First-principles data

Within r²SCAN+rVV10//rev-vdW-DF2, the surface reaction SiH<sub>3</sub>N(C(CH<sub>3</sub>)(NCH(CH<sub>3</sub>)<sub>2</sub>))(CH(CH<sub>3</sub>)<sub>2</sub>)(ads) → iPr-amd(ads) + SiH<sub>3</sub>(ads) on the Co/Si termination of CoSi(100) (iPr-amd: N,N'-diisopropylacetamidinate) (remark: the same calculation in rev-vdW-DF2 missed its lab check; a lower, chelated state may have been missed; a lower path, on which other bonds change too, may exist; it probably has a faster way to split; the slab's lower magnetic state isn't used) is found to have an activation barrier from the adsorbed reactant of 1.77 eV.
The Pd<sub>Sn</sub> defect in zinc orthostannate (P4<sub>1</sub>22) (under the most favourable growth conditions for the dopant, Δμ_Pd = -0.08 eV and Δμ_Sn = -3.41 eV relative to the elemental phases) was studied in r²SCAN with HSE06 band edges (remark: not checked against measurements), where its formation energy with Fermi level at valence band top (charge +2) equals 0.34 eV, its formation energy with Fermi level at valence band top (charge +1) equals -0.34 eV, its formation energy with Fermi level at valence band top (charge 0) equals 0.54 eV, its formation energy with Fermi level at valence band top (charge -1) equals 3.64 eV and its formation energy with Fermi level in mid gap equals 0.54 eV.
Nb(CH<sub>3</sub>)<sub>3</sub>Cl<sub>2</sub> adsorbed on a silicon-terminated NbSi<sub>2</sub>(10-12) slab precovered with 5.2 iodine atoms per nm² (slab cell with a surface area of 1.53 nm²) was studied in optB88-vdW//rev-vdW-DF2 (remark: the same calculation in rev-vdW-DF2 missed its lab check on clean surfaces; it binds differently on the clean surface), where its change in adsorption energy from the clean surface (positive if weaker) equals 0.74 eV.
Within rev-vdW-DF2, the band of the B-O stretch of O bonded to B and Si (mixed with the B-O stretch of O bonded to B and Hf; one mode per cell) at the reacting site after the step B-O-H* + HfCl4 → B-O-HfCl3* + HCl (earlier: BCl3 binds at O-H and loses Cl as HCl, then H2O replaces the grafted group's Cl with OH, releasing HCl (twice)) on Q³ α-cristobalite SiO<sub>2</sub>(101) surface (4.9 SiOH nm⁻²) (1.6 nm² per periodic cell) (remark: the product may have lower forms) is found to have a mean length of the stretching bonds of 1.356 Å.
Within r²SCAN, gallium diffusion by exchange with a vacancy in hafnium carbide (Fm-3m) (substituting for C, as a complex with a vacant C site) (remark: not checked against measurements; activation energies built on it missed their lab check) is found to have a migration barrier (in all three dimensions) of 3.34 eV and a top of the highest hop in which the guest moves (above the lowest guest-vacancy pair) of 2.22 eV.
The (N<sub>O</sub> + Sc<sub>Hf</sub>) complex in ordered Hf<sub>0.5</sub>Zr<sub>0.5</sub>O<sub>2</sub> (Pc) (atomically ordered alloy, global-minimum geometry for each charge state q) was studied in HSE (remark: the supercell may bias an open shell's anisotropy; not checked against measurements), where its slope of the formation energy with tensile biaxial strain in the (001) plane (charge +1, Fermi level at the valence band top) equals -31 meV/% and its slope of the formation energy with tensile strain under uniaxial stress along [100] (charge +1, Fermi level at the valence band top) equals 22 meV/%.
Within r²SCAN+rVV10//rev-vdW-DF2, SiI/C54-TiSi<sub>2</sub>(131) (Si/Ti-terminated, axis convention a < b < c) (remark: the same calculation in rev-vdW-DF2 missed its lab check; some starts fell apart, so it may be short-lived) is found to have a formation energy (against SiH4(g), HI(g) and H2(g)) of -2.43 eV.
Within r²SCAN, an O atom (bonded to 3 In and 1 Ga at 1.88 to 2.29 Å) in amorphous oxide of In and Ga in the atomic ratio 3:1 (defect-free, melt-quenched sample 5) (remark: such values missed their lab check; a learned potential made the glass) is found to have a quadrupole coupling C_Q of ¹⁷O of 1.76 MHz and a field-gradient asymmetry η of 0.59.
the gas-phase dissociation Sb(NEtMe)2(OH)⁻ → Sb(NEtMe)2 + OH⁻ was studied in ωB97M-V//ωB97X-D3(BJ) (remark: not checked against measurements; the ion is at best metastable), where its dissociation energy at 0 K equals 1.87 eV.
Zn/Sn co-doped zinc-blende GaN (25% Zn and 25% Sn, as fractions of cation sites) (stress-free, Ga<sub>24</sub>Zn<sub>12</sub>Sn<sub>12</sub>N<sub>48</sub> SQS supercell, one configuration) was studied in DFT-LDA (remark: not checked against measurements), where its lattice constant a equals 4.585 Å.
a bilayer of PtSSe (S-Pt-Se from the bottom) on PtSSe (Se-Pt-S from the bottom) sliding from AcB CbA to AcB AcB stacking (sites lettered from the bottom, anions in capitals) was studied in r²SCAN+rVV10 (remark: not checked against measurements), where its lattice constant (fixed at the lone layer's) equals 3.607 Å, its magnitude of the electrostatic potential step across a lone PtSSe layer on this lattice equals 0.737 V, its interlayer binding energy (in AcB AcB stacking) equals 22.41 meV/Å², its sliding barrier (out of AcB AcB stacking) equals 53.57 meV per unit cell, its sliding barrier per area (out of AcB AcB stacking) equals 4.756 meV/Å² and its sliding barrier (out of AcB CbA stacking) equals 9.88 meV per unit cell.
The reaction La-O + H2O → La-OH + H-O of one molecule with one La-O bond in La<sub>2</sub>Hf<sub>2</sub>O<sub>7</sub> (amorphous) (one reaction site selected for a low transition state, bond length 2.42 Å, 6 O on the attacked La, 1 Hf and 2 La on the leaving O, angles to that bond at O of 104° and 131°) was studied in r²SCAN on r²SCAN+rVV10 geometries (remark: barely checked against measurements; a learned potential made the glass; other bonds change too; probably about 0.2 eV too low, to judge by coupled cluster on molecules; the search is unsure in glasses with a metal; the attacked bond doesn't fully break; the energy may include a settling of the glass), where its transition-state energy (relative to the free gas and the empty glass) equals -0.70 eV.